DFT results

r²SCAN with HSE06 band edges predicts that interstitial Ni in BN [F-43m] (remark: a lower state may be missing; such peaks were too low in GaN) has a peak emission energy E<sub>em</sub> for electron capture at charge +1 (if radiative) of 2.58 eV. r²SCAN+rVV10 with HSE06 band edges gives an interstitial nitrogen atom in aluminum antimonide (AlSb) (remark: a lower state may be missing; such peaks were too low in GaN) a peak emission energy E<sub>em</sub> for electron capture at charge 0 (if radiative) of 0.62 eV. r²SCAN with HSE06 band edges predicts that a hydrogen-on-oxygen substitution in α-alumina [R-3c] (remark: the carriers may be the host's own; a charge may not be stable; such peaks were too low in GaN; this method missed its lab check on levels) has an emission peak energy for radiative hole capture in charge state 0 of 5.10 eV. r²SCAN with HSE06 band edges predicts that La on Si's site in GeSi3 [P-4m2] (an ordered alloy, on the 2g site with 2 Si + 2 Ge neighbours at a mean 2.38 Å) (remark: a charge may not be stable; such peaks were too low in GaN; this method missed its lab check on levels) has an emission peak energy for radiative hole capture in charge state -1 of 0.44 eV. r²SCAN with HSE06 band edges predicts that Co on Al's site in zinc-blende AlP [F-43m] (remark: such peaks were too low in GaN; this method missed its lab check on levels) has a peak emission energy E<sub>em</sub> for electron capture at charge 0 (if radiative) of 1.18 eV. r²SCAN with HSE06 band edges predicts that an interstitial nitrogen atom in tetragonal perovskite lead titanate (remark: a lower state may be missing; such peaks were too low in GaN) has an emission peak energy for radiative hole capture in charge state -1 of 0.84 eV. r²SCAN with HSE06 band edges gives an interstitial sodium atom in B-niobium pentoxide [C2/c] (remark: a lower state may be missing; such peaks were too low in GaN) an emission peak energy for radiative hole capture in charge state 0 of 3.15 eV. r²SCAN with HSE06 band edges gives a rhodium-on-zirconium substitution in monoclinic zirconia (remark: such peaks were too low in GaN) a peak emission energy E<sub>em</sub> for electron capture at charge 0 (if radiative) of 2.48 eV. r²SCAN+rVV10 with HSE06 band edges predicts that a tin-on-sulfur substitution in 3R-molybdenum disulfide [R3m] (3a site, CN = 3 (Mo), d<sub>avg</sub> = 2.40 Å) (remark: such peaks were too low in GaN) has a peak emission energy E<sub>em</sub> for electron capture at charge 0 (if radiative) of 0.71 eV. r²SCAN with HSE06 band edges gives an interstitial tantalum atom in silicon (Si) (remark: a lower state may be missing; a charge may not be stable; such peaks were too low in GaN) a peak emission energy E<sub>em</sub> for electron capture at charge +1 (if radiative) of 0.48 eV. r²SCAN with HSE06 band edges gives an interstitial carbon atom in ordered Ga<sub>0.125</sub>Al<sub>0.875</sub>N [Cm] (alloy with an ordered atomic arrangement) (remark: a lower state may be missing; such peaks were too low in GaN) an emission peak energy for radiative hole capture in charge state 0 of 1.81 eV. r²SCAN with HSE06 band edges gives an interstitial titanium atom in β-silicon nitride [P6<sub>3</sub>/m] (remark: a lower state may be missing; such peaks were too low in GaN) a peak emission energy E<sub>em</sub> for electron capture at charge +2 (if radiative) of 2.62 eV. r²SCAN with HSE06 band edges predicts that an interstitial copper atom in alpha-aluminum fluoride [R-3c] (remark: a lower state may be missing; an unsure finite-size correction; such peaks were too low in GaN) has a peak emission energy E<sub>em</sub> for electron capture at charge +2 (if radiative) of 5.74 eV. r²SCAN with HSE06 band edges predicts that an interstitial chlorine atom in ordered Sc<sub>0.125</sub>Al<sub>0.875</sub>N [Cm] (alloy with an ordered atomic arrangement) (remark: a lower state may be missing; not converged with the cell's size; such peaks were too low in GaN) has an emission peak energy for radiative hole capture in charge state -1 of 2.11 eV. r²SCAN+rVV10 with HSE06 band edges predicts that an erbium-on-tungsten substitution in 2H-tungsten diselenide [P6<sub>3</sub>/mmc] (remark: the carriers may be the host's own; such peaks were too low in GaN; this method missed its lab check on levels) has a peak emission energy E<sub>em</sub> for electron capture at charge 0 (if radiative) of 1.03 eV. r²SCAN with HSE06 band edges gives an interstitial tungsten atom in B-tantalum pentoxide (remark: a lower state may be missing; an unsure finite-size correction; such peaks were too low in GaN) an emission peak energy for radiative hole capture in charge state +5 of 1.55 eV. r²SCAN with HSE06 band edges predicts that Li on Ca's site in CaF2 [Fm-3m] (remark: such peaks were too low in GaN; this method missed its lab check on levels) has a peak emission energy E<sub>em</sub> for electron capture at charge 0 (if radiative) of 4.89 eV. r²SCAN with HSE06 band edges predicts that an erbium-on-silicon substitution in beta-silicon carbide (remark: such peaks were too low in GaN; this method missed its lab check on levels) has a peak emission energy E<sub>em</sub> for electron capture at charge 0 (if radiative) of 0.66 eV. r²SCAN with HSE06 band edges predicts that a nitrogen-on-oxygen substitution in normal spinel magnesium aluminate (remark: such peaks were too low in GaN; this method missed its lab check on levels) has a peak emission energy E<sub>em</sub> for electron capture at charge 0 (if radiative) of 2.97 eV. r²SCAN with HSE06 band edges + a polaron self-interaction correction predicts that a niobium-on-zinc substitution in zinc oxide (ZnO) (remark: an unsure finite-size correction; such peaks were too low in GaN) has an emission peak energy for radiative hole capture in charge state +2 of 0.94 eV. r²SCAN with HSE06 band edges predicts that an interstitial titanium atom in hafnium oxide (HfO<sub>2</sub>) [P4<sub>2</sub>/nmc] (remark: a lower state may be missing; a charge may not be stable; such peaks were too low in GaN) has an emission peak energy for radiative hole capture in charge state +3 of 2.27 eV. r²SCAN with HSE06 band edges predicts that a bismuth-on-aluminum substitution in ordered In<sub>0.125</sub>Al<sub>0.875</sub>N [Cm] (alloy with ordered site occupancy, 2a crystallographic site with 4 adjacent nitrogen atoms, 1.91 Å away on average) (remark: such peaks were too low in GaN) has a peak emission energy E<sub>em</sub> for electron capture at charge +1 (if radiative) of 1.64 eV. r²SCAN with HSE06 band edges gives a bromine-on-oxygen substitution in beta-gallium oxide (4i Wyckoff site, 3 Ga neighbours, mean distance 1.91 Å) (remark: the carriers may be the host's own; a charge may not be stable; such peaks were too low in GaN; this method missed its lab check on levels) a peak emission energy E<sub>em</sub> for electron capture at charge +2 (if radiative) of 3.02 eV. r²SCAN with HSE06 band edges predicts that an arsenic-on-boron substitution in zinc-blende boron phosphide (remark: such peaks were too low in GaN) has a peak emission energy E<sub>em</sub> for electron capture at charge +2 (if radiative) of 0.89 eV. r²SCAN with HSE06 band edges + a polaron self-interaction correction gives an aluminum-on-germanium substitution in argutite (germanium dioxide) (remark: such peaks were too low in GaN; this method missed its lab check on levels) a peak emission energy E<sub>em</sub> for electron capture at charge 0 (if radiative) of 2.04 eV. r²SCAN with HSE06 band edges predicts that substitutional beryllium in carbon (C) [Fd-3m] (remark: an unsure finite-size correction; such peaks were too low in GaN) has a peak emission energy E<sub>em</sub> for electron capture at charge -1 (if radiative) of 2.68 eV. r²SCAN with HSE06 band edges predicts that As on Al's site in Al7BN8 [Cm] (an ordered alloy, on the 4b site with 4 N neighbours at a mean 1.90 Å) (remark: such peaks were too low in GaN) has an emission peak energy for radiative hole capture in charge state 0 of 1.90 eV. r²SCAN with HSE06 band edges gives an interstitial gold atom in aluminum nitride (AlN) (remark: a lower state may be missing; a charge may not be stable; such peaks were too low in GaN) an emission peak energy for radiative hole capture in charge state 0 of 3.05 eV. r²SCAN with HSE06 band edges gives interstitial Mn in rutile SnO2 [P42/mnm] (remark: a lower state may be missing; an unsure finite-size correction; such peaks were too low in GaN) a peak emission energy E<sub>em</sub> for electron capture at charge +4 (if radiative) of 0.72 eV. r²SCAN with HSE06 band edges predicts that a nitrogen-on-oxygen substitution in tetragonal barium titanate (substitutional on Wyckoff letter c (multiplicity 2), titanium coordination number 2, mean neighbour distance 1.99 Å) (remark: the perfect host is probably unstable at 0 K; such peaks were too low in GaN; this method missed its lab check on levels) has a peak emission energy E<sub>em</sub> for electron capture at charge 0 (if radiative) of 0.79 eV. r²SCAN with HSE06 band edges gives an iridium-on-aluminum substitution in CuAu-ordered Ga<sub>0.5</sub>Al<sub>0.5</sub>As [P-4m2] (alloy with an ordered atomic arrangement) (remark: a lower state may be missing; such peaks were too low in GaN) a peak emission energy E<sub>em</sub> for electron capture at charge +1 (if radiative) of 0.87 eV. r²SCAN with HSE06 band edges predicts that an interstitial aluminum atom in boron carbide (B<sub>4</sub>C) [Cm] (remark: a lower state may be missing; a charge may not be stable; such peaks were too low in GaN) has a peak emission energy E<sub>em</sub> for electron capture at charge +2 (if radiative) of 0.99 eV.